Crystal  Space group  Case  Theory  Remark  Result  lab value
V6FeNi  Pm-3, no. 200  -  DFT (PBE)  doubtful: the average over energy may be far from the value at the Fermi level itself, and can even change the other way  near-Fermi-level density of states (DOS, window half-width ≈ 0.2 eV) 0.866 states/eV per atom  -
NbOsO4  Cmmm, no. 65  +1% [100] uniaxial strain  DFT (PBE)  -  near-Fermi-level density of states (DOS, window half-width ≈ 0.2 eV) 0.484 states/eV per atom; elastic strain energy 1.589 meV/atom; uniaxial stress (+ tensile, − compressive) 4.408 GPa  -
MnFeSe2  P-4m2  -1.2% biaxial strain in the (001) plane  rev-vdW-DF2  -  near-Fermi-level density of states (DOS, window half-width ≈ 0.2 eV) 0.794 states/eV per atom; average electron speed at the Fermi level 2.552 10⁵ m/s; spin polarization near the Fermi level 9.12 %; highest spin magnetic moment among all atomic sites 1.725 μB; elastic strain energy 2.802 meV/atom; ⟨σ∥⟩ (tension positive) -2.284 GPa  -
Hf3Ti2N5  C2/m  -  r2SCAN meta-GGA  -  near-Fermi-level density of states (DOS, window half-width ≈ 0.2 eV) 0.385 states/eV per atom  -
TaNbCN  P4/mmm, no. 123  -  revPBE  -  near-Fermi-level density of states (DOS, window half-width ≈ 0.2 eV) 0.401 states/eV per atom; average electron speed at the Fermi level 8.395 10⁵ m/s  -
Pb2FeNbO6  P4/mmm, no. 123  +3% shear deformation between [001] and [100]  DFT (PBEsol)  -  near-Fermi-level density of states (DOS, window half-width ≈ 0.2 eV) 0.320 states/eV per atom; spin polarization near the Fermi level -48.87 %; highest spin magnetic moment among all atomic sites 2.924 μB; elastic strain energy 2.758 meV/atom; shearing stress 2.377 GPa  unstrained PbFe0.5Nb0.5O3 (alloy, rhombohedral perovskite, R3): ordered moment 2.55 μB (polycrystal, for Fe, 4.2 K, neutron diffraction)
Pd5InAs  P4/mmm  +2% biaxial strain in the (001) plane  SCAN  -  near-Fermi-level density of states (DOS, window half-width ≈ 0.2 eV) 0.199 states/eV per atom  -
NbSn2S6  P-3m1  -  rev-vdW-DF2  -  near-Fermi-level density of states (DOS, window half-width ≈ 0.2 eV) 0.275 states/eV per atom  -
HfVN2F2  Pm, no. 6  -  DFT (PBEsol)  -  near-Fermi-level density of states (DOS, window half-width ≈ 0.2 eV) 0.425 states/eV per atom; spin polarization near the Fermi level 99.92 %; highest spin magnetic moment among all atomic sites 0.765 μB  -
body-centered cubic Ta  -  -  r2SCAN meta-GGA  -  near-Fermi-level density of states (DOS, window half-width ≈ 0.2 eV) 1.255 states/eV per atom; average electron speed at the Fermi level 6.170 10⁵ m/s; G_VRH 72.10 GPa; E_VRH 193.5 GPa; C11 283.4 GPa; C12 164.6 GPa  shear modulus 69 GPa (0 K), Young's modulus 185 GPa (bcc), C11 266.3 GPa (0 K, adiabatic), C12 161 GPa (bcc, single crystal, 298 K)
Ta4Cr2N3  C2/m, no. 12  -  LDA (VWN)  -  near-Fermi-level density of states (DOS, window half-width ≈ 0.2 eV) 0.750 states/eV per atom; spin polarization near the Fermi level -3.26 %; highest spin magnetic moment among all atomic sites 0.452 μB  -
ZrTa3Si4  Pmm2, no. 25  -  DFT (PBEsol)  -  near-Fermi-level density of states (DOS, window half-width ≈ 0.2 eV) 0.436 states/eV per atom  -
LaCeH6  R-3m, no. 166  biaxially strained by +3% in the (11-20) plane, cell otherwise fixed  DFT (PBE)  doubtful  near-Fermi-level density of states (DOS, window half-width ≈ 0.2 eV) 0.896 states/eV per atom  -
SiPb  Pm-3m, no. 221  -  DFT (PBEsol)  -  near-Fermi-level density of states (DOS, window half-width ≈ 0.2 eV) 0.589 states/eV per atom  -
LaPd  Cmcm, no. 63  lattice fixed to that of LaAu  SCAN  -  near-Fermi-level density of states (DOS, window half-width ≈ 0.2 eV) 0.774 states/eV per atom; average electron speed at the Fermi level 4.944 10⁵ m/s  -
KAs2  Fd-3m, no. 227  -  LDA+SOC  doubtful  near-Fermi-level density of states (DOS, window half-width ≈ 0.2 eV) 0.738 states/eV per atom  -